| Formula | Space group | Functional | Remark | Result |
|---|---|---|---|---|
| SnBiSe3 | R-3 | r2SCAN+rVV10 | - | photon energy at which the absorption coefficient reaches 10 μm⁻¹ 1.531 eV; reflectance at 589 nm 39.56 %; n at 589 nm 4.213; extinction coefficient at 589 nm 0.842; n at 193 nm 1.428; extinction coefficient at 193 nm 1.815 |
| Rh4BiP3S4 | R3 | GGA-PBEsol | - | photon energy at which the absorption coefficient reaches 10 μm⁻¹ 1.437 eV; reflectance at 589 nm 53.12 %; n at 589 nm 5.393; extinction coefficient at 589 nm 2.268; n at 193 nm 1.533; extinction coefficient at 193 nm 1.994 |
| sodium thiophosphate (Na3PS4) | Pmn2_1 | HSE | - | photon energy at which the absorption coefficient reaches 10 μm⁻¹ 5.104 eV; reflectance at 589 nm 9.387 %; n at 589 nm 1.883; extinction coefficient at 589 nm 0.000; extinction coefficient at 193 nm 0.951 |
| Au2GeO3 | Cc | GW (G₀W₀@PBEsol) | - | photon energy at which the absorption coefficient reaches 10 μm⁻¹ 3.587 eV; reflectance at 589 nm 17.14 %; n at 589 nm 2.411; extinction coefficient at 589 nm 0.060; n at 193 nm 1.959; extinction coefficient at 193 nm 1.095 |
| NaLi2BiO4 | Fmmm | GGA-PBEsol | doubtful: it relaxed to a cell whose proportions differ from the given one's by over 8% | photon energy at which the absorption coefficient reaches 10 μm⁻¹ 1.767 eV; reflectance at 589 nm 21.02 %; n at 589 nm 2.538; extinction coefficient at 589 nm 0.580; n at 193 nm 1.729; extinction coefficient at 193 nm 1.212 |
| SiC2N4 | Pn-3m | r²SCAN | - | photon energy at which the absorption coefficient reaches 10 μm⁻¹ 4.939 eV; reflectance at 589 nm 6.650 %; n at 589 nm 1.695; extinction coefficient at 589 nm 0.000; n at 193 nm 1.599; extinction coefficient at 193 nm 1.164 |
| Se2O | C2 | EV93 | - | photon energy at which the absorption coefficient reaches 10 μm⁻¹ 1.919 eV; reflectance at 589 nm 41.79 %; extinction coefficient at 589 nm 1.133; n at 193 nm 1.128; extinction coefficient at 193 nm 1.336 |
| KNaAg2I4 | I222 | HSE | - | photon energy at which the absorption coefficient reaches 10 μm⁻¹ 3.960 eV; reflectance at 589 nm 11.38 %; n at 589 nm 2.018; extinction coefficient at 589 nm 0.000; n at 193 nm 2.139; extinction coefficient at 193 nm 0.900 |
| Bi2TaNbO8 | P2 | GGA-PBEsol | - | photon energy at which the absorption coefficient reaches 10 μm⁻¹ 3.070 eV; reflectance at 589 nm 23.52 %; n at 589 nm 2.883; extinction coefficient at 589 nm 0.000; n at 193 nm 2.122; extinction coefficient at 193 nm 1.781 |
| Be8Se5O3 | Cm | HSE | - | photon energy at which the absorption coefficient reaches 10 μm⁻¹ 4.861 eV; reflectance at 589 nm 16.41 %; n at 589 nm 2.362; extinction coefficient at 589 nm 0.000; n at 193 nm 3.295; extinction coefficient at 193 nm 1.152 |
| Sr2Te3Se3 | Cm | GGA-PBEsol | - | photon energy at which the absorption coefficient reaches 10 μm⁻¹ 1.203 eV; reflectance at 589 nm 53.57 %; n at 589 nm 5.051; extinction coefficient at 589 nm 2.627; n at 193 nm 1.505; extinction coefficient at 193 nm 1.747 |
| Zn3HgV4O14 | C2 | GGA-PBEsol | - | photon energy at which the absorption coefficient reaches 10 μm⁻¹ 2.368 eV; reflectance at 589 nm 25.45 %; n at 589 nm 3.027; extinction coefficient at 589 nm 0.154; n at 193 nm 1.742; extinction coefficient at 193 nm 1.542 |